First-principles data

Crystal  Space group  System  Functional  Remark  Result
Ta$_{5}$Te$_{2}$  I4/mmm, tetragonal  -  r2SCAN+rVV10  -  formation energy -0.2 eV/atom
CdSnTe$_{4}$Tl$_{2}$  I$\bar{4}$2m, tetragonal  -  the study of doping limits (r2SCAN+rVV10, against HSE06's band edges)  -  n-type doping limit below the conduction-band bottom 0.05 eV
GePt$_{3}$  I4/mcm, tetragonal  (1 0 1) surface  DFT (r2SCAN)  -  adsorption energy of H by r2SCAN -0.61 eV; adsorption energy of S by r2SCAN -1.584 eV; adsorption energy of H less that of S by r2SCAN 0.97 eV
CdS$_{4}$Sr$_{3}$  P$\bar{4}$3m, cubic  -  DFT (r2SCAN)  -  density 3.10 g/cm³; energy above competing phases 291 meV/atom; cohesive energy 4.04 eV/atom
Hf2CuGa3  Cm  -  r2SCAN+rVV10  -  elongation of the equilibrium shape 1.03; flatness of the equilibrium shape 1.05; mean surface energy of the equilibrium shape 1.94 J/m²; formation energy of a 5 nm particle -0.264 eV per atom; sphericity of the equilibrium shape 0.96
HgGaSbTe  R3m  interstitial Pd  the study of a defect (r2SCAN+rVV10, against HSE06's band edges)  -  defect's formation energy in mid-gap, under the growth that favours it 1.45 eV
Sc6Se2S  P21/c  -  r2SCAN+rVV10  -  density 4.10 g/cm³; energy above competing phases 62 meV/atom; cohesive energy 5.02 eV/atom; states at Fermi level 0.68 per eV per atom
Bi$_{2}$Cs$_{2}$Pd  Cmcm, orthorhombic  (0 1 0) surface  r2SCAN+rVV10  about 0.3 eV more on a face of like energy  semilocal electron affinity 1.76 eV; semilocal ionisation energy 2.55 eV
NiO$_{3}$Se  Pnma, orthorhombic  (0 0 1) surface  r2SCAN+U  -  surface energy 0.4 J/m2
MgO$_{6}$W$_{2}$  Pmn2$_{1}$, orthorhombic  -  r2SCAN+U  -  density 7.78 g/cm³; energy above competing phases 133 meV/atom
rhombohedral Cl$_{3}$Cr  -  scheme: MBD-FI, parts: layers  HSE06+MBD-FI (on r2SCAN+U+rVV10's structures)  -  exfoliation energy in HSE06+MBD-FI 9.6 meV/Å²
Zn3Mo2O9  P21/m  (101) surface  r2SCAN+U  -  surface energy 0.4 J/m2
CuLaNi$_{4}$  P$\bar{6}$m2, hexagonal  (21$\bar{3}$1) surface  DFT (r2SCAN)  -  surface energy 1.8 J/m2
Ca$_{26}$KO$_{27}$  Fm$\bar{3}$m, cubic  -  DFT (r2SCAN)  -  magnetic moment 0.0 μB/atom
C$_{4}$HfNb$_{3}$  Pm$\bar{3}$m, cubic  interstitial sulfur atom  DFT (r2SCAN)  with one C atom pushed out of its site, with the framework broken  binding energy of one added S atom -4.12 eV
wolframite-type O$_{4}$ScTa  P2/c, monoclinic  -  HSE06+D3  -  calculated least direct gap 5.90 eV; calculated band gap with spin-orbit coupling 5.89 eV; density 7.05 g/cm³; energy above competing phases -80 meV/atom